Simulation summary

Crystal  Space group  Functional  Result
NBrCl  #2  r²SCAN+rVV10  nearest neighbours (N–N) 1.09 Å; nearest neighbours (Br–Cl) 2.40 Å
HfTa2Al2  #127  r2SCAN  nearest neighbours (Al–Al) 2.50 Å; nearest neighbours (Ta–Al) 2.68 Å; nearest neighbours (Hf–Al) 2.84 Å
Mg3Pd4Au  #47  r2SCAN  nearest neighbours (Mg–Pd) 2.69 Å; nearest neighbours (Pd–Au) 2.76 Å
K3DySc2Te6  #12  r²SCAN+rVV10  nearest neighbours (Sc–Te) 2.96 Å; nearest neighbours (Dy–Te) 3.06 Å; nearest neighbours (K–Te) 3.41 Å
BaLaPd4Sn2  #187  r2SCAN  nearest neighbours (Pd–Sn) 2.72 Å; nearest neighbours (La–Pd) 2.96 Å; nearest neighbours (Ba–Pd) 3.35 Å
C11H8N2  Fdd2  r²SCAN+rVV10  nearest neighbours (C–H) 1.08 Å; nearest neighbours (C–N) 1.16 Å; nearest neighbours (C–C) 1.37 Å
AgGa2Te4  P-42m  r²SCAN+rVV10  nearest neighbours (Ga–Te) 2.62 Å; nearest neighbours (Ag–Te) 2.74 Å
LaMgCoGa2  P4/mmm  r2SCAN  nearest neighbours (Co–Ga) 2.30 Å; nearest neighbours (Mg–Co) 2.36 Å; nearest neighbours (La–Mg) 3.26 Å
SrAg4Ga2  #136  r2SCAN  nearest neighbours (Ag–Ga) 2.68 Å; nearest neighbours (Sr–Ga) 3.28 Å
Re3Ge7  #63  r2SCAN  nearest neighbours (Ge–Ge) 2.46 Å; nearest neighbours (Re–Ge) 2.52 Å
Rb3SbO3Se  #161  r²SCAN+rVV10  nearest neighbours (Sb–O) 1.89 Å; nearest neighbours (Sb–Se) 2.48 Å; nearest neighbours (Rb–O) 2.73 Å
Ce2O(PO4)2  #64  r2SCAN  nearest neighbours (P–O) 1.52 Å; nearest neighbours (Ce–O) 2.07 Å
Tl2CaCeS4  P2/m  r²SCAN+rVV10  nearest neighbours (Ce–S) 2.69 Å; nearest neighbours (Ca–S) 2.83 Å; nearest neighbours (Tl–S) 3.15 Å
LiCuNpO4  #74  r²SCAN+U  nearest neighbours (Np–O) 1.84 Å; nearest neighbours (Cu–O) 1.85 Å; nearest neighbours (Li–O) 2.00 Å
Ba4ZnSn  #15  r2SCAN  nearest neighbours (Ba–Zn) 3.49 Å; nearest neighbours (Ba–Sn) 3.63 Å
CaLa2Te4  #10  r²SCAN+rVV10  nearest neighbours (Ca–Te) 3.15 Å; nearest neighbours (La–Te) 3.18 Å